Within PBEsol, the band of the O-H stretch of hydrogen-bonded OH bonded to Si (the lower in wavenumber of 2 such; one mode per cell) at the reacting site before the step O-Ru(C5H5)(CO)2* + H2O → O-Ru(OH)(CO)2* + CpH (earlier: RuCpEt(CO)2 binds at O-H and loses Et as C2H6) on α-cristobalite SiO2(101) with 4.9 single silanols per nm² (1.6 nm² cell) (remark: such values missed their lab check in r2SCAN+rVV10) is found to have a harmonic normal-mode frequency of 3216 cm^-1.